We ran r2SCAN+rVV10 on 3L WSe2 (AbA/BcB/AbA) (stacking listed bottom to top, anions in uppercase) and found that its vdW gap d_vdW between layers 1 and 2 from the bottom (atomic plane to atomic plane) is 3.281 Å and its vdW gap d_vdW between layers 2 and 3 from the bottom (atomic plane to atomic plane) is 3.281 Å.
When Cl-covered Pd(110) at a coverage of 18.7 Cl atoms/nm², starting from the clean surface (0.86 nm^2 surface supercell) is calculated with r2SCAN+rVV10 (remark: a rebuilt layer, which a real surface needn't reach; from a provisional projection; its electronic state is in doubt; r2SCAN+rVV10's magnetism here may be an artefact), the initial-state average ICOHP of the back bonds to Pd left unbroken, for surface Pd that gains 1 added Cl neighbours is -0.83 eV and the mean ICOHP per intact Pd–Pd back bond in the modified surface, surface Pd carrying 1 added Cl is -0.98 eV.
When the gas-phase reaction ZnMePh → ZnMe + Ph is calculated with r2SCAN-D4//PBE0-D3(BJ) (remark: not checked against measurements), the bond-breaking enthalpy at 298 K is 320.6 kJ/mol.
When the reaction O-H* + Hf(NEtMe)4 → O-Hf(NEtMe)3* + HNEtMe (Hf(NEtMe)4 = tetrakis(ethylmethylamido)hafnium) on Cu2O(100) with 5.6 bridging OH per nm² (a model of copper's native oxide) (1.43 nm² cell) is calculated with optB88-vdW//r2SCAN+rVV10 (remark: not checked against measurements), the energy change of reaction from isolated reactants to adsorbed products is -2.41 eV, the net reaction energy with reactants and products at infinite separation is -1.82 eV and the energy cost of desorbing the volatile by-product is 0.59 eV.